{"compound": "AuAgSe", "space_group": "Pmmm", "system": "at p = 15 GPa", "method": "PBEsol+D3(BJ)", "volume per atom [Å^3/atom]": 19.3}
{"compound": "ordered CeTe₀.₅S₀.₅", "space_group": "P4/mmm", "system": "biaxially strained by +0.5% in the (100) plane", "method": "DFT (PBEsol)", "volume per atom [Å^3/atom]": 26.6}
{"compound": "AgGaSi", "space_group": "F-43m", "method": "r2SCAN meta-GGA", "volume per atom [Å^3/atom]": 18.4}
{"compound": "Bi₂TaSbO₈", "space_group": "Cm", "system": "biaxially strained by -0.75% in the (010) plane", "method": "DFT (PBEsol)", "volume per atom [Å^3/atom]": 13.4}
{"compound": "NiPd", "space_group": "R-3m", "method": "DFT (PBE)", "volume per atom [Å^3/atom]": 13.3}
{"compound": "CdHg₅Te₆", "space_group": "C2", "system": "biaxially strained by +1% in the (001) plane", "method": "DFT-LDA", "volume per atom [Å^3/atom]": 29.4}
{"compound": "ordered Cd₀.₂₅Zn₀.₇₅Te", "space_group": "Cm", "system": "at p = 12 GPa", "method": "DFT (PBE)", "volume per atom [Å^3/atom]": 24.5}
{"compound": "Hf₂CrCN₂", "space_group": "I4/mmm", "method": "DFT (PBEsol)", "remark": "not the ground state", "volume per atom [Å^3/atom]": 10.8}